Computed values

Formula & Case & Theory & Remark & Length of the shortest oxygen–hafnium bond [Å] & Longest O–Hf bond [Å] & O–Si bond length to the adsorbate [Å] \\
\hline
clean monoclinic HfO2(001) surface & surface O atom (bonded to 2 Hf, and to Si of the adsorbate; 0.1 Å below the adsorbate-free surface's top heavy atom; one of 2 alike) beside reacted trisilylamine (split into H8NSi3 (on Hf and O) and H (on Hf)), adsorbate coverage of 0.95 per nm² & r2SCAN+rVV10 & the surface is metastable, as it has a lower form; other products may be lower & 2.12 & 2.15 & 1.69 \\